{"compound": "ZnO:Ga with compensating cation vacancies, layered hexagonal with the layers fixed flat, cation-site fractions 12.5% Ga and 6.25% vacant", "system": "σ = 0, single SQS configuration, Zn39Ga6O48", "method": "r2SCAN+rVV10", "mean Bader charge of Zn [e]": 1.31, "mean Bader charge of Ga [e]": 1.95, "mean Bader charge of O [e]": -1.31}
{"compound": "B1-phase ZnO with Li occupying 16.7% and Al occupying 16.7% of cation sites", "system": "σ = 0, single SQS configuration, Zn32Li8Al8O48", "method": "r2SCAN+rVV10", "mean Bader charge of Zn [e]": 1.33, "mean Bader charge of Al [e]": 2.59, "mean Bader charge of Li [e]": 0.90, "mean Bader charge of O [e]": -1.47}
{"compound": "Zn0.67Mg0.33O with 4.17% cation-site Ca doping in the layered-hexagonal (h-BN-type) phase, layers held planar", "system": "σ = 0, single SQS configuration, Zn30Mg16Ca2O48", "method": "r2SCAN+rVV10", "mean Bader charge of Zn [e]": 1.30, "mean Bader charge of Mg [e]": 1.74, "mean Bader charge of Ca [e]": 1.50, "mean Bader charge of O [e]": -1.45}
{"compound": "Cd-substituted wurtzite ZnO (8.33% cation-site substitution)", "system": "(0001) epitaxial film, +2% biaxial strain, alloy modeled by one Zn44Cd4O48 SQS", "method": "r2SCAN+rVV10", "mean Bader charge of Zn [e]": 1.29, "mean Bader charge of Cd [e]": 1.22, "mean Bader charge of O [e]": -1.28}
{"compound": "Zn0.67Mg0.33O with 16.7% cation-site Sr doping in the layered-hexagonal (h-BN-type) phase, layers held planar", "system": "σ = 0, single SQS configuration, Zn24Mg16Sr8O48", "method": "r2SCAN+rVV10", "mean Bader charge of Zn [e]": 1.27, "mean Bader charge of Mg [e]": 1.74, "mean Bader charge of Sr [e]": 1.51, "mean Bader charge of O [e]": -1.47}